DFT results

When trigonal Mo3ReS7Te (P3m1) is calculated with rVV10, the volume per atom is 19.2 Å3/atom.